{"formula": "Ti2WAu", "sg": "P4/mmm", "xc": "r²SCAN", "density of states at the Fermi level [per eV per atom]": 0.80}
{"formula": "CoGaSn", "sg": "No. 216", "xc": "r²SCAN", "CIE L*": 75, "a*": 2, "yellowness (b*)": -7, "CIE 1976 a,b chroma": 7}
{"formula": "ordered SrGa0.25Al0.75", "sg": "No. 25", "xc": "r²SCAN", "small-sphere absorption in water over the 400–700 nm range [μm²/μm³]": 25, "small-sphere absorption in water over the 700–1350 nm range [μm²/μm³]": 8.0}
{"formula": "Ca4Ga3Ge", "sg": "No. 25", "xc": "r²SCAN", "11 component of the elastic stiffness tensor in Voigt notation [GPa]": 95.7, "12 component of the elastic stiffness tensor in Voigt notation [GPa]": 22.8, "13 component of the elastic stiffness tensor in Voigt notation [GPa]": 23.6, "22 component of the elastic stiffness tensor in Voigt notation [GPa]": 62.5, "23 component of the elastic stiffness tensor in Voigt notation [GPa]": 30.7, "33 component of the elastic stiffness tensor in Voigt notation [GPa]": 80.0}